{"compound": "amorphous Al₂O₃ surface bearing 7.2 OH groups per nm²", "system": "reaction O-H* + MoO2Cl2 → O-MoO2Cl* + HCl at a full inhibitor layer of 1,2,4-triazole (bound by triazole + OH* → C2H2N3* + H2O; 2.7 per nm²), 1.11 nm² of surface per supercell", "method": "HSE06-D3(BJ)//r2SCAN+rVV10", "remark": "not checked against measurements; one patch of a glass that a learned potential made; the slab has a lower form", "E(adsorbed products) − E(separated reactants) [eV]": -0.64, "overall reaction energy, separated reactants to separated products [eV]": -0.24}